Calculated properties

| crystal | symmetry | functional | magnetic moment per atom [Bohr magnetons per atom] |
|---|---|---|---|
| NaAgI2 | No. 123 | r²SCAN+rVV10 | 0.00 |
| ZnGa2SnAs4 | No. 82 | hybrid DFT (HSE06) | 0.00 |
| Hg2ZnIn6P5S4 | No. 119 | r²SCAN+rVV10 | 0.00 |
| V2Mo6MnFe | No. 160 | DFT (r2SCAN) | 0.25 |
| TlBi | No. 141 | r²SCAN+rVV10 | 0.00 |
| TaNbO5 | No. 9 | DFT (r2SCAN) | 0.00 |
| BaCuAuO4 | C2/m | HSE06+D3 | 0.00 |
| elpasolite Cs2NaScF6 | No. 225 | DFT (r2SCAN) | 0.00 |
| YAlSi | No. 194 | DFT (r2SCAN) | 0.00 |
| Hf2ZrO6 | No. 141 | r²SCAN0 | 0.00 |
| Cs3RbAuCl3 | No. 221 | DFT (r2SCAN) | 0.00 |
| CsSi2 | No. 164 | optB86b-vdW | 0.00 |
| TiMoB4 | Immm | DFT (r2SCAN) | 0.00 |
| MnPtO4 | No. 30 | r²SCAN+U | 0.00 |
| Ni3Zn2Ga | No. 164 | DFT (r2SCAN) | 0.00 |
| AsP7 | No. 1 | hybrid DFT (HSE06) | 0.00 |